Simulation summary

Ti monomer on Re(0001) by transition-state theory on r2SCAN+rVV10 (remark: this method missed its lab check on barriers) => hopping rate per path in the easiest direction at 25 °C 2.4e+09 s⁻¹, hopping rate per path in the easiest direction at 100 °C 9.4e+09 s⁻¹, hopping rate per path in the easiest direction at 250 °C 4.5e+10 s⁻¹, hopping rate per path in the easiest direction at 400 °C 1.1e+11 s⁻¹
clean (110) facet of NiAl, ordered monolayer of the thiol C12H10S (R-SH → RS* + ½ H2, R = biphenyl-4-yl) by rev-vdW-DF2 (remark: this kind of calculation missed its lab check) => grafting density that minimizes the energy per molecule (candidates 3.46 and 4.33) 4.33 molecules/nm²